First-principles data

Within PBEsol on HSE06 geometries, Sn on Hf's site next to interstitial Cu in monoclinic HfO2 (P21/c) (charge +2, spin 1/2, about C1 symmetry, nucleus: O with 1 Cu at 1.90 Å and 3 Hf at 2.13 to 2.20 Å, 1.9 Å from the atom with the most spin) is found to have an isotropic ¹⁷O hyperfine coupling a of -25.7 MHz, an axial ¹⁷O hyperfine coupling b (A∥ = a + 2b) of -18.4 MHz, a quadrupole coupling eQVzz/h of ¹⁷O of -3.64 MHz and a net spin on the atom (in its Voronoi cell) of 0.109 electrons.
An N atom (in a molecule with no bond to the surface; bonded to H and 2 C) of intact adsorbed pyrrole on uncovered (111) face of copper (adsorption density 1.14 nm⁻²) was studied in PBEsol ΔSCF on r²SCAN+rVV10 geometries (remark: not checked against measurements; a charge-transfer final state, so the main line may lie higher), where its core-level N 1s binding-energy shift (relative to N bonded to H and 2 C in gaseous pyrrole, after adding the adsorbate-free surface's work function) equals -0.88 eV.
Within ωB97X-D3(BJ), an intermediate of the gas-phase ligand exchange CoCl2 + Zn(C2H5)2 → Co(C2H5)Cl + Zn(C2H5)Cl (quartet, with both the old and the new bonds) is found to have a Zn-Cl distance (bond that the reaction forms) of 2.42 Å and a Zn-Cl Mayer bond order (bond that the reaction forms) of 0.41.
Within harmonic transition-state theory on r²SCAN+rVV10//rev-vdW-DF2, the reaction SiH3N(CH3)2* → SiH2N(CH3)2* + H* on Ru/Si-terminated CsCl-type RuSi(110) precovered with 12.3 F per nm² (0.97 nm² cell) (remark: the same calculation in rev-vdW-DF2 missed its lab check on clean surfaces' barriers; the layer has a lower arrangement that the search missed; the surface itself rearranges; counts from the reactant's rearranged layer; may include a further rebuilding of the surface; any barrier to entering the layer is left out; may be too fast, as any rise to the separated fragments isn't counted) is found to have a log10 of the reaction probability per collision from the gas (300 °C, if the layer doesn't block it) of 0.0.